An O atom (bonded to 2 In and 1 Zn; 3.17 Å from the defect) at an O vacancy (charge +2; the missing O was bonded to 1 Ga and 3 Zn; nearest metals Zn at 2.2 Å, Ga at 2.5 Å, Zn at 2.6 Å, Zn at 2.7 Å and Zn at 3.4 Å) in amorphous 1:3:6 indium-gallium-zinc oxide was studied in HSE06 on r2SCAN geometries (remark: such values missed their lab check; a learned potential made the glass), where its ¹⁷O quadrupole coupling constant (C_Q) equals 5.86 MHz.
An O atom (bonded to 2 Ga and 2 Zn; 2.67 Å from the defect) at an O vacancy holding one H (charge +1; as H on metal; the missing O was bonded to 3 Ga and 1 Zn; nearest metals Ga at 1.8 Å, Ga at 2.2 Å, Ga at 2.3 Å, Zn at 2.3 Å and Ga at 2.9 Å) in amorphous 1:3:2 indium-gallium-zinc oxide was studied in HSE06 on r2SCAN geometries (remark: such values missed their lab check; a learned potential made the glass), where its ¹⁷O quadrupole coupling constant (C_Q) equals 2.86 MHz.
Within LAK on r2SCAN geometries, an O atom (bonded to 2 In and 2 Zn at 1.97 to 2.24 Å) in amorphous In-Zn oxide (In:Zn = 1:1) (defect-free, quenched sample 3) (remark: such values missed their lab check; a learned potential made the glass) is found to have a ¹⁷O quadrupole coupling constant (C_Q) of 2.01 MHz.
An O atom (bonded to 3 In and 1 Zn; 2.82 Å from the defect) at an O vacancy holding two H (charge 0; as two H on metals; the missing O was bonded to 3 In; nearest metals In at 2.0 Å, In at 2.2 Å, In at 2.5 Å, Zn at 2.6 Å and In at 3.6 Å) in amorphous 3:1:1 indium-gallium-zinc oxide was studied in r2SCAN (remark: such values missed their lab check; a learned potential made the glass), where its ¹⁷O quadrupole coupling constant (C_Q) equals 2.41 MHz and its asymmetry parameter of the nuclear quadrupole interaction equals 0.25.
Within r2SCAN, an O atom (bonded to 3 Ga; 2.42 Å from the defect) at an O vacancy holding one H (charge +1; as H on metal; the missing O was bonded to 3 Ga; nearest metals Ga at 1.8 Å, Ga at 2.0 Å, Ga at 2.3 Å, Ga at 3.1 Å and Ga at 3.2 Å) in non-crystalline Ga2O3 (remark: such values missed their lab check; a learned potential made the glass) is found to have a ¹⁷O quadrupole coupling constant (C_Q) of 4.03 MHz and an asymmetry parameter of the nuclear quadrupole interaction of 0.49.
An O atom (bonded to 2 Ga and 2 Zn; 3.61 Å from the defect) at an O vacancy holding one H (charge -1; as H on metal; the missing O was bonded to 3 Ga; nearest metals Ga at 1.9 Å, Ga at 1.9 Å, Ga at 2.3 Å, Zn at 3.2 Å and Ga at 3.3 Å) in amorphous oxide of Ga and Zn in the atomic ratio 2:1 was studied in HSE06 on r2SCAN geometries (remark: such values missed their lab check; a learned potential made the glass; metals trap two of the electrons, and in HSE06 such forms are almost never as stable as charge +1; the sign means little, as η is near 1), where its ¹⁷O quadrupole coupling constant (C_Q) equals -3.10 MHz.
Within r2SCAN, an O atom (of a hydroxyl; neighbours Zn at 2.01 Å (which has 5 O), Zn at 2.04 Å (4 O), Zn at 2.08 Å (5 O); H at 1.007 Å; 1.01 Å from the defect) at interstitial H (charge +1; as a hydroxyl; nearest metals Zn at 2.3 Å, Zn at 2.3 Å, Zn at 2.5 Å, In at 2.6 Å and In at 2.7 Å) in amorphous 3:1:2 indium-gallium-zinc oxide (remark: such values missed their lab check; a learned potential made the glass) is found to have a ¹⁷O quadrupole coupling constant (C_Q) of -3.61 MHz and an asymmetry parameter of the nuclear quadrupole interaction of 0.85.
An O atom (bonded to 2 In and 1 Ga at 1.81 to 2.15 Å) (the lower in coupling of 2 such) in amorphous 3:2:1 indium-gallium-zinc oxide (pristine, quenched model 1) was studied in r2SCAN with semicore states (remark: such values missed their lab check; a learned potential made the glass), where its ¹⁷O quadrupole coupling constant (C_Q) equals 4.11 MHz.